Calculated properties

Within PBEsol, the (10-10) face of CrZrGe (P-62m) (17.5 Å thick film) is found to have a work function Φ of 3.8 eV.